orthorhombic ordered Hf0.5Zr0.5Ag2 (space group Immm) (on the lattice of HfZrZn4) was studied in LDA, where its density of states within about 0.2 eV of the Fermi level equals 0.598 states/eV per atom.
Within PBEsol, rhombohedral CoHfF6 (cobalt hafnium fluoride) (space group R-3) is found to have a density of states within about 0.2 eV of the Fermi level of 0.946 states/eV per atom, a spin polarisation near the Fermi level of -100 % and a largest spin moment on one atom of 2.583 μB.
Within PBEsol, monoclinic Ca2Fe2N3 (calcium iron nitride) (space group C2/m) (-0.8% uniaxial strain along [010]) is found to have a density of states within about 0.2 eV of the Fermi level of 0.602 states/eV per atom, an energy relative to the unstrained cell of 0.350 meV/atom and a uniaxial stress, positive in tension of -1.107 GPa.
Within PBEsol, tetragonal Ta4Ni intermetallic (space group I4/m) is found to have a density of states within about 0.2 eV of the Fermi level of 1.067 states/eV per atom.
Within r2SCAN, tetragonal Co3Al4 intermetallic (space group I4/mmm) (+0.75% biaxial strain in the (001) plane) is found to have a density of states within about 0.2 eV of the Fermi level of 0.264 states/eV per atom, a spin polarisation near the Fermi level of -4.85 % and a largest spin moment on one atom of 1.554 μB.
Within optB88-vdW, TaTe2 (space group R-3m) is found to have a density of states within about 0.2 eV of the Fermi level of 0.667 states/eV per atom, a shear modulus (Hill average) of 18.84 GPa, a Young's modulus (Hill average) of 47.27 GPa, an elastic constant C11 of 92.30 GPa, an elastic constant C12 of 20.70 GPa and an elastic constant C13 of 13.10 GPa.
Within PBEsol, TiCu2 (space group Cmcm) (+1.5% uniaxial strain along [001]) is found to have a density of states within about 0.2 eV of the Fermi level of 0.568 states/eV per atom, an energy relative to the unstrained cell of 2.016 meV/atom and a uniaxial stress, positive in tension of 3.181 GPa.
rhombohedral Sc2Ni3Cu3 intermetallic (space group R32) was studied in PBEsol, where its density of states within about 0.2 eV of the Fermi level equals 0.590 states/eV per atom.
SrO4 (space group C2/c) was studied in PBEsol, where its density of states within about 0.2 eV of the Fermi level equals 1.061 states/eV per atom.
trigonal Mn2Pt intermetallic (space group P-3m1) (at 20 GPa) was studied in LDA, where its density of states within about 0.2 eV of the Fermi level equals 1.401 states/eV per atom, its spin polarisation near the Fermi level equals 12.16 % and its largest spin moment on one atom equals 2.943 μB.
ZrZnPbAl (space group Pmmm) (-1.6% biaxial strain in the (001) plane) was studied in r2SCAN, where its density of states within about 0.2 eV of the Fermi level equals 0.403 states/eV per atom, its energy relative to the unstrained cell equals 3.611 meV/atom and its mean in-plane stress, positive in tension equals -1.878 GPa.
Within HSE06, tetragonal Co3Pd5 intermetallic (space group P4/mmm) (-3% biaxial strain in the (001) plane) is found to have a density of states within about 0.2 eV of the Fermi level of 0.403 states/eV per atom, a spin polarisation near the Fermi level of -40.55 % and a largest spin moment on one atom of 2.385 μB.
Within AM05, Ti4GaSiC2 (space group P-6m2) (on the lattice of Ti4CdSiC2) is found to have a density of states within about 0.2 eV of the Fermi level of 0.396 states/eV per atom.
Within HSE06, La3NiN3 (space group P4/mmm) is found to have a density of states within about 0.2 eV of the Fermi level of 0.112 states/eV per atom, a shear modulus (Hill average) of 59.35 GPa, a Young's modulus (Hill average) of 154.1 GPa, an elastic constant C11 of 221.6 GPa, an elastic constant C12 of 73.53 GPa and an elastic constant C13 of 71.31 GPa.
Within mBEEF, orthorhombic W2Si3C5 (space group Imm2) (-1.5% uniaxial strain along [010]) is found to have a density of states within about 0.2 eV of the Fermi level of 0.366 states/eV per atom.
Within HSE06, hexagonal HfSe (hafnium selenide) (space group P6_3/mmc) (on the lattice of TiSe) is found to have a density of states within about 0.2 eV of the Fermi level of 0.251 states/eV per atom and a mean Fermi velocity of 5.709 10⁵ m/s.